Simulation summary

Formula; observed; Functional; Result
B20 ReSi(3 2 1) surface; -; r²SCAN; surface energy 2.64 J/m²
alpha-quartz O2Si; density 2.651 g/cm³ (quartz, single crystal, trigonal 32), cohesive energy 1857 kJ/mol (α-quartz, 298 K, atomisation enthalpy at 25 °C); r²SCAN; "density 2.63 g/cm³; energy above competing phases -390 meV/atom; cohesive energy 6.47 eV/atom"